First-principles data

Q: What does DFT-PBE give for Pb2TiSnO6 (R3m) (on the lattice of Pb2ZrSnO6)?
A: The ⟨d_NN⟩ is 2.075 Å and the Ti-site bond length averaged over the 6 nearest neighbours is 2.061 Å.

Q: What does DFT-PBE give for Mn3InC (No. 221)?
A: The magnetic moment per atom is 1.20 μB/atom.

Q: What does PBE+D3(BJ) give for TaIrS4 (No. 31) (+1.6% equibiaxial strain in (001), other strain components zero)?
A: The total energy per atom referenced to zero strain is 6.461 meV atom⁻¹ and the average of the two in-plane principal stresses (tension taken as positive) is 3.480 GPa.

Task: estimate the DFT-PBE result for Li3Ga2 (No. 166).
Answer: density of states N(E) averaged over approximately E_F ± 0.2 eV 0.191 states/eV per atom